Calculated properties

Task: estimate the Stillinger-Weber (force field) result for CdHg<sub>7</sub>S<sub>6</sub>Te<sub>2</sub> (P3m1).
Answer: C44 19.57 GPa